DFT results

MFM capacitor at V = 0 (film: Pca21 Hf0.5Zr0.5O2 (111), both electrodes: Ru (0001)), 6 cation planes thick, ordered alloy, hcp Ru strained to fit the film, abrupt single-domain model, polarization counted from cubic fluorite, with 1 O added for each outermost cation at its top interface, polarized away from the top interface by r²SCAN+rVV10 (remark: not checked against measurements) → out-of-plane electric field in the film (negative when opposite to the polarization) -4.1 MV/cm
a shorted capacitor of polar (Pca21) ZrO2 (001) between RhAl(110) electrodes, 8 cation planes thick, CsCl-type RhAl strained to fit the film, abrupt single-domain model, polarization counted from cubic fluorite by PBEsol on r²SCAN+rVV10 geometries (remark: not checked against measurements) → out-of-plane electric field in the film (negative when opposite to the polarization) 1.1 MV/cm
tetragonal PbTiO3(001) thin film (space group P4mm) with platinum (001) top and bottom electrodes shorted together, 17 cation planes thick, ending in PbO, fcc Pt strained to fit the film, abrupt single-domain model, with La in place of all the outermost cations at its top interface, polarized toward the top interface by TASK on r²SCAN+rVV10 geometries (remark: not checked against measurements; carriers spilled into the film in r2SCAN+rVV10, so barriers and fields reflect a pinned band edge, not the interface) → out-of-plane electric field in the film (negative when opposite to the polarization) -5.5 MV/cm
short-circuited SrRuO3/BaTiO3/SrRuO3 (001) capacitor with a tetragonal P4mm film and RuO2-terminated electrodes, 17 cation-containing layers, BaO facing the electrodes, film at -1% equibiaxial strain, cubic SrRuO3 perovskite strained into registry with it, atomically abrupt, monodomain by PBEsol on r²SCAN+rVV10 geometries (remark: not checked against measurements; sensitive to spin; a band edge is near the Fermi level in r2SCAN+rVV10, so carriers may spill into the film) → out-of-plane electric field in the film (negative when opposite to the polarization) -2.7 MV/cm